Computed values

[r²SCAN] ScIr3Si7 (space group R-3c): ⟨q_Bader⟩(Sc) = 1.73 e, ⟨q_Bader⟩(Ir) = -2.05 e, ⟨q_Bader⟩(Si) = 0.63 e
[r²SCAN] NiPt₁₂Ga₃ (space group No. 123): ⟨q_Bader⟩(Ni) = 0.59 e, ⟨q_Bader⟩(Pt) = -0.30 e, ⟨q_Bader⟩(Ga) = 1.00 e